Calculated properties

the study of adsorption in HSE06+D4 (starting from r2SCAN's structures) run on Mo3B2(201) (P4/mbm, no. 127) finished: ΔE_H* (HSE06+D4) = -1.01 eV
r2SCAN+rVV10 run on AgSi2P3(13-3) (Cc, no. 9) finished: χ (semilocal DFT) = 4.81 eV, VBM depth below vacuum (semi-local functional) = 5.23 eV
r2SCAN run on Au3Bi5Sb (P31m, no. 157) finished: shear elastic modulus = 12 GPa, Young modulus = 33 GPa
r2SCAN run on Zn35CrO36 (P3m1, no. 156) finished: ΔH_f = -1.63 eV/atom
r2SCAN, with a whole hole run on hexagonal ZrO, element: O, hole: whole finished: first inflection point of the O K-edge with a full core hole = 532.5 eV, position of the lowest-energy peak in the oxygen K-edge X-ray absorption spectrum calculated with a full 1s core hole = 533.9 eV, X-ray absorption cross section at the first maximum of the oxygen K edge in the full-core-hole approximation = 1.271 Mb, position of the most intense feature in the oxygen K-edge spectrum calculated with a full 1s hole = 533.9 eV
r2SCANh run on MnSn7Nb8O28 (C2, no. 5) finished: calculated E_g = 2.87 eV
LDA run on Mo5Cr4 (I4/mmm), (100) surface, no spin finished: surface energy γ = 3.58 J/m^2
an optimally tuned hybrid with spin-orbit coupling run on ordered CuGa0.5Al0.5S2 (I-4, no. 82) finished: calculated E_g = 2.89 eV